DFT results

According to DD-PBE0, N on O's site in amorphous InGaZnO4 of low density (5.24 g/cm³) (at an O site originally bonded to Ga at 1.80 Å, Ga at 1.87 Å, Zn at 1.95 Å, Fermi level at the conduction band minimum, against ½N2 and ½O2) (remark: a learned potential made the glass; not checked against measurements, and a related check on crystals missed; a single hole may be bound too weakly; one site in one model) has a formation energy at charge 0 of 4.64 eV. At the B2GP-PLYP-D3(BJ)//ωB97X-D3(BJ) level, gas-phase AlOCl fragmenting into AlO and atomic chlorine (remark: not checked against measurements) shows a bond dissociation energy at 0 K of 4.50 eV. According to LDA on r2SCAN+rVV10 geometries, a shorted capacitor of tetragonal (P4mm) BaTiO3 (001) between Rh(001) electrodes (17 cation planes thick, ending in BaO, fcc Rh strained to fit the film, abrupt single-domain model) (remark: the same calculation in HSE06 missed its lab check; a band edge may be pinned at the Fermi level) has a Schottky barrier for electrons ΦBn (P away from the contact) of 0.19 eV, an n-type Schottky barrier with polarisation pointing towards the interface of 0.50 eV, a Φp (P pointing away from the interface) of 1.60 eV and a p-type SBH (polarization into the interface) of 1.28 eV. At the HSE06 ΔSCF on r2SCAN+rVV10 geometries level, a C atom (bonded to 4 F) of intact adsorbed CF4 on clean m-HfO2(-111) (coverage 0.76 per nm²) (remark: not checked against measurements; less sure, as electrons probably drifted into a level that the hole pulls down) shows a shift in C 1s core ionisation energy relative to carbon attached to 4 F in CF4 gas of -0.37 eV. At the rev-vdW-DF2//r2SCAN+rVV10 level, the ligand transfer F* + SiCl4 → Cl* + SiFCl3, which hands Cl to a top Al atom (originally bonded to 5 F) on amorphous-phase AlF3 (1.39 nm² cell) (remark: r2SCAN+rVV10 missed its lab check on barriers; a higher saddle may lie on the way; one site of one small amorphous model; the barrier may be largely the molecule's release from another site) shows an energy barrier from the adsorbed state of 1.04 eV, a transition-state energy relative to the separated reactants of 0.46 eV, a transition-state energy relative to the adsorbed products of 0.98 eV and an overall energy barrier, desorption included (largest energy rise from any state to any later state) of 1.04 eV. According to ωB97M-V//r2SCAN+rVV10, the reaction Si-H* + Si2Cl6 → Si-Cl* + SiH(SiCl3)Cl2 on Si(100)-(2×1):H with one H per dimer atom (1.18 nm² cell) (remark: not checked against measurements) has a ΔE, separated reactants → adsorbed products of -0.49 eV, a reaction energy from the separated reactants to the separated products of 0.01 eV and a desorption energy of the gaseous by-product of 0.50 eV. According to CCSD(T)//ωB97X-D3(BJ), the formation of the CF3⁺/CHF2O⁻ ion pair in electron collisions with free CF3OCHF2 molecules (parent molecule: difluoromethyl trifluoromethyl ether) (remark: not checked against measurements) has a 0 K thermochemical limit for the reaction of 9.81 eV. According to DFT-PBEsol, an isolated Cu adatom on Ru(0001) with 25% Mg in the top layer (remark: the same calculation in r2SCAN+rVV10 missed its lab check on metal adatoms; the added element's arrangement is assumed) has an adatom adsorption energy, E_ads = E(slab+atom) − E(slab) − E(atom) of -3.765 eV. At the r2SCAN+rVV10 level, MgCp2 adsorbed on α-cristobalite SiO2(101) with 4.9 Si-CH3 per nm² (coverage 0.61 per nm², intact) shows a deformation energy of the surface of 0.05 eV, a deformation energy of the adsorbate of 0.00 eV, an interaction energy between the distorted adsorbate and distorted surface of -0.56 eV and a nonlocal correlation contribution to the adsorption energy (dispersion) of -0.39 eV. According to PBE0-D3(BJ), the gas-phase reaction SiH2(NH3) → SiH2 + NH3 (remark: not checked against measurements) has a bond dissociation enthalpy (BDE) at 298 K of 122.7 kJ mol⁻¹ and a ΔS(298 K, 1 bar) for the reaction of 133 J/(mol K). At the DFT (r2SCAN) level, an O atom (bonded to 2 In and 1 Zn; 3.77 Å from the defect) at interstitial H (charge +1; as a hydroxyl; nearest metals Zn at 2.3 Å, In at 2.6 Å, In at 2.7 Å, In at 2.9 Å and In at 2.9 Å) in amorphous mixed oxide of indium, gallium and zinc in the atomic proportions 2:1:1 (remark: such values missed their lab check; a learned potential made the glass) shows an oxygen-17 quadrupolar coupling C_Q of 2.79 MHz and an electric-field-gradient (EFG) asymmetry η of 0.28. According to HSE06-D3(BJ)//r2SCAN+rVV10, the reaction H* + H* → H2(g) (recombinative desorption) at neighbouring atoms of two dimers in one row (Ge-H and Ge-H) on H-covered Ge(001)-2×1, with one C atom as the first atom's partner in its dimer (2.56 nm² cell) (remark: not checked against measurements) has a ΔE_rxn (separated products) of 1.67 eV, a ΔE(ads. products), pre-desorption reaction energy of 1.56 eV and a desorption energy of the gaseous product of 0.11 eV. At the harmonic transition-state theory on r2SCAN+rVV10//rev-vdW-DF2 level, SiOH* → OH* + Si* on W(110) (remark: the same calculation in rev-vdW-DF2 missed its lab check on barriers) shows a 200 °C forward rate constant, log10(k/s⁻¹) of 2.2, a 300 °C forward rate constant, log10(k/s⁻¹) of 3.9, a 400 °C forward rate constant, log10(k/s⁻¹) of 5.2 and a log10 of the reverse reaction rate per site in s⁻¹ at unit coverages and 300 °C of 2.9. At the r2SCAN+rVV10 level, yttrium-doped Hf0.5Zr0.5O2, monoclinic P21/c polymorph, 18.8% cation-site substitution, 4.69% of O sites vacant as compensation (stress-free, one quasi-random Hf13Zr13Y6O61 cell) shows a minimum pseudocubic lattice parameter of 5.187 angstrom, an intermediate-length cell edge in the pseudocubic setting of 5.217 angstrom and a longest pseudocubic lattice parameter of 5.327 angstrom. According to r2SCAN+rVV10, one Co atom on free-standing monolayer 1T-PtSe2 with one Pt vacancy (where it lands from above, in a periodic sheet of 47 atoms) (remark: the spin state depends on the k-mesh) has an ε_HOMO relative to E_vac on the atom's side of -4.89 eV and a lowest unoccupied eigenvalue aligned to the electrostatic vacuum potential on the atom's side of -4.53 eV. At the HISS level, a regular Ga-O bond near the interface of amorphous Al2O3 on amorphous In3GaZn2O8 (0.4 Å into the amorphous Al2O3 from interface 1, total charge 0, reaction: Ga-O + H2O → Ga-OH + H-O) (remark: one path at one site in one model; the end is hardly a minimum; the products have a lower arrangement; not checked against measurements) shows a formation energy of the final state from the neutral site and gas-phase H2O of 0.70 eV. At the DFT (r2SCAN) level, an extra Mo atom in amorphous Ta4N5 (relaxed from the largest voids, mean over sites) (remark: a learned potential made the glass) shows a Mo Bader charge at the local minimum of 0.93 e, a volume enclosed by the zero-flux surfaces around Mo at its equilibrium site of 13.9 Å3, a μ(Mo) at the equilibrium site of 0.0 μB and a nearest-neighbor distance of Mo in the relaxed structure of 2.09 angstrom. According to DFT (r2SCAN), an In atom (neighbours O at 2.09, 2.13, 2.15, 2.24 and 2.25 Å; nearest metal Zn at 3.22 Å; 2.18 Å from the defect) at an O vacancy (charge +1; the missing O was bonded to 2 In and 2 Zn; nearest metals Zn at 1.7 Å, In at 2.1 Å, In at 2.2 Å, Zn at 2.9 Å and Zn at 3.4 Å) in amorphous mixed oxide of indium, gallium and zinc in the atomic proportions 5:1:3 (remark: a learned potential made the glass; the structure isn't a minimum in HSE06; it may ionize in a larger cell; this form is never the stable one in HSE06) has a s-orbital spin population in the atom's PAW sphere of 0.007 electrons, a l = 1 projected spin population in the atom's PAW augmentation sphere of 0.009 electrons and a local d spin magnetization in the PAW sphere of 0.008 electrons. At the CCSD(T)//ωB97X-D3(BJ) level, the gas-phase dissociative ionization e⁻ + AlMe2Br → AlMeBr + CH3⁺ + 2 e⁻ (remark: not checked against measurements) shows a 0 K thermochemical limit for the reaction of 13.33 eV. According to rev-vdW-DF2, solid C10H30O3Si7 (SMILES C[Si]12O[Si]3(C)[Si](C)(C)[Si](C)(O1)[Si](C)(C)[Si](C)(O2)[Si]3(C)C) (molecular crystal, space group C2/m, 2 formula units per primitive cell) (remark: this method missed its lab check on differences between like compounds; this functional's sublimation energies depend on the pseudopotentials) has a ΔE_sub (static, no vibrations) of 116.3 kJ mol⁻¹, a sublimation enthalpy at 298 K, estimated as the static lattice energy magnitude minus 2RT of 111.4 kJ mol⁻¹, a cohesive energy of the crystal relative to unrelaxed molecules of 121.8 kJ mol⁻¹ and a negative of the intramolecular strain energy in the crystal of -5.5 kJ mol⁻¹. According to B2GP-PLYP-D3(BJ)//ωB97X-D3(BJ), the gas-phase ion-pair formation e⁻ + Si(NH2)(NMe2)3 → Si(NH2)(NMe2)2⁺ + NMe2⁻ + e⁻ (remark: not checked against measurements) has a 0 K thermochemical limit for the reaction of 8.68 eV. At the DFT-PBEsol level, Ru migration by the interstitial mechanism in BN in F-43m (path: the lowest for long-range travel, charge +2) (remark: not checked against measurements) shows a migration barrier Em of 3.41 eV, a volume of migration, defined as +∂Em/∂p of -1.6 Å3, a biaxial strain sensitivity of the activation energy for migration, (001) plane, tension positive, signed minimum over orientations of -44 meV/%, a biaxial strain sensitivity of the activation energy for migration, (001) plane, tension positive, signed maximum over orientations of 122 meV/%, a lower limit over orientations of the slope of hopping barrier versus tensile strain, uniaxial loading along [110] of -66 meV/% and a max. dE_m/dε over orientations (uniaxial stress ∥ [110], tensile ε > 0) of 101 meV/%. According to ωB97M(2) with measured sublimation enthalpies, the reaction Mo((CH3)3CN)2(N(CH3)2)2(g) + 4 O2(g) → Mo(s) + 2 CH3C(CH2)CH3(g) + 4 CO2(g) + 7 H2(g) + 2 N2(g) (remark: the same calculation in ωB97M-V missed its lab check) has an enthalpy of reaction at 298 K of -15.03 eV. At the hybrid DFT (HSE06) level, wurtzite Al0.75Sc0.25N with Ca on 8.33% of the cation sites and Zr on 8.33% of the cation sites (stress-free, one quasi-random Al28Sc12Zr4Ca4N48 cell, single domain) (remark: not checked against measurements) shows an e33 piezoelectric coefficient of 2.65 C/m2, an e31 piezoelectric coefficient of -0.72 C/m2, an e15 piezoelectric coefficient of -0.26 C/m2 and an e31,f piezoelectric coefficient of a substrate-clamped film of -2.54 C/m2. At the optB88-vdW//rev-vdW-DF2 level, CH3OH(ads) → CH3(ads) + OH(ads) on C54-phase TiSi2(111) with Si termination (remark: not checked against measurements) shows a ΔE_rxn (species adsorbed separately) of -1.22 eV. At the DLPNO-CCSD(T)/CBS//B3LYP-D4 plus ωB97M-V/SMD solvation with no outer waters level, ligand exchange between [TeO(OH)5]⁻ and C2H4O2 yielding [TeO(C2H3O2)(OH)4]⁻ and H2O in aqueous solution (ligand, in any protonation state: acetate) (remark: not checked against measurements, and ωB97M-V/SMD's mean absolute error on binding constants is 8.1 log units) shows a logarithm of the equilibrium constant (log_10 K) at 25 °C of -0.5. According to transition-state theory with Eckart tunneling on ωB97M-V//ωB97X-D3(BJ), ScCl3 + Si2H6 → Sc(SiH3)Cl2 + SiH3Cl (silylation, gas phase) (remark: not checked against measurements) has a decadic logarithm of the fraction of reactive collisions in the infinite-pressure limit at 100 °C of -18.5, a decadic logarithm of the fraction of reactive collisions in the infinite-pressure limit at 200 °C of -15.7, a decadic logarithm of the fraction of reactive collisions in the infinite-pressure limit at 300 °C of -13.8 and a decadic logarithm of the fraction of reactive collisions in the infinite-pressure limit at 400 °C of -12.4. At the LAK on r2SCAN geometries level, an H atom (neighbours Ga at 1.61 Å (which has 3 O); nearest O at 2.55 and 2.64 Å) at an O vacancy holding one H (charge 0; as H on metal; the missing O was bonded to 1 In and 2 Ga; nearest metals Ga at 1.9 Å, In at 2.6 Å, Ga at 2.7 Å, In at 3.0 Å and In at 3.6 Å) in amorphous mixed oxide of indium, gallium and zinc in the atomic proportions 1:2:1 (remark: a learned potential made the glass; this form is never the stable one in HSE06) shows a s-orbital spin population in the atom's PAW sphere of 0.007 electrons. At the r2SCAN+rVV10//rev-vdW-DF2 level, the reaction H2* → 2 H* on Ni/Si-terminated NiSi(111) precovered with 10.4 Si per nm² (1.16 nm² cell) (remark: the same calculation in rev-vdW-DF2 missed its lab check on clean surfaces' barriers) shows an activation barrier relative to the adsorbed reactant of 0.25 eV, a reverse barrier height, Eb,rev, from products at infinite separation on the surface of 1.94 eV, a transition-state level on the energy profile, with the gas-phase reactant as zero of 0.18 eV and a difference in gas-referenced transition-state energy between the covered and clean surfaces (covered − clean) of 0.15 eV. According to detailed balance with unit sticking on RPBE//rev-vdW-DF2, HCN on the silicon-terminated PtSi(011) surface, Miller index referred to axes b < a < c (remark: the same calculation in rev-vdW-DF2 missed its lab check on binding energies) has a log10(k_des/s⁻¹) at 200 °C of 9.3, a log10(k_des/s⁻¹) at 300 °C of 10.6 and a log10(k_des/s⁻¹) at 400 °C of 11.5. According to RPBE//rev-vdW-DF2, the Langmuir–Hinshelwood step Al(N(CH3)2)2* + TiCl4* → Al(N(CH3)2)2Cl* + TiCl3* on the Al-terminated Al3Ti(110) slab has a transition-state energy relative to the separately adsorbed reactants of 0.92 eV. At the scalar-relativistic CCSD(T) level, an isolated pair of neutral Ne and Mg atoms (lowest electronic state found, head-on collision, by centre-of-mass energy) (remark: not checked against measurements) shows a distance of closest approach at 1 eV of 1.909 angstrom, a distance of closest approach at 3 eV of 1.529 angstrom, a distance of closest approach at 10 eV of 1.243 angstrom, a distance of closest approach at 30 eV of 1.018 angstrom, a distance of closest approach at 100 eV of 0.778 angstrom and a distance of closest approach at 300 eV of 0.515 angstrom.